DFT results

crystal & symmetry & case & method & remark & a_iso(²⁷Al) [MHz] & ²⁷Al dipolar hyperfine coupling b (A∥ = a_iso + 2b) [MHz] \\
\hline
corundum (Al2O3) & - & yttrium–oxygen defect pair (Y_Al–O_i), charge -1, spin 1/2, about C1 symmetry, nucleus: Al with 7 O at 1.85 to 2.13 Å, 2.0 Å from the atom with the most spin & DD-PBE0 on HSE06 geometries & this charge is never the stable one; the isotropic part lacks core polarization & -30.8 & -0.76 \\
Si2N2O & Cmc21 & Al on Si's site next to Al on Si's site, charge 0, spin 1, about C1 symmetry, nucleus: Al with 1 O at 1.68 Å and 3 N at 1.79 to 1.89 Å, part of the defect, 1.86 Å from the atom with the most spin & DD-PBE0 on HSE06 geometries & the isotropic part lacks core polarization & -25.7 & -0.41 \\
zircon (ZrSiO4) & - & aluminum–hydrogen defect pair (Al_Si–H_i), charge -1, spin 1/2, about C1 symmetry, nucleus: Al with 4 O at 1.71 to 1.78 Å, part of the defect, 3.86 Å from the atom with the most spin & DFT-HSE06 & this charge is never the stable one; the isotropic part lacks core polarization & 3.35 & 0.49 \\
monoclinic ZrO2 & P21/c & aluminum–scandium defect pair (AlZr–ScZr), charge -1, spin 1/2, about C1 symmetry, nucleus: Al with 6 O at 1.86 to 2.05 Å, part of the defect, 2.05 Å from the atom with the most spin & DFT-HSE06 & this charge is never the stable one; the isotropic part lacks core polarization & -18.7 & 0.91 \\
wurtzite AlN & P63mc & lithium–zinc defect pair (LiAl–ZnAl), charge 0, spin 3/2, about Cs symmetry, nucleus: Al with 4 N at 1.87 to 1.89 Å, 1.89 Å from the atom with the most spin, mean of 2 alike, the lower in isotropic coupling's size of 2 such & PBEsol on HSE06 geometries & the isotropic part lacks core polarization & -6.46 & 0.31 \\